Rh2CuAl3 (space group Cmmm) by GGA-PBEsol → formation energy -0.79 eV per atom
InGaAl3Sb5 (space group Imm2, #44) by r²SCAN → ρ_calc 4.761 g/cm^3, nearest-neighbor distance averaged over all atoms 2.692 angstrom, lattice parameter a 4.422 angstrom, cell length b 4.426 angstrom, lattice constant c 31.16 angstrom, mean Sb-site bond distance (CN = 4) 2.706 angstrom
PdAgSn4 (space group P4/mmm) by WC → atomic volume 23.6 A^3/atom
ZnAl4As4Se (space group R3m, #160) by PET-OMat-S (machine-learned potential) → G_VRH 37.62 GPa, VRH Young's modulus 94.26 GPa, C11 120.4 GPa, C12 38.15 GPa, C13 31.37 GPa, C33 129.5 GPa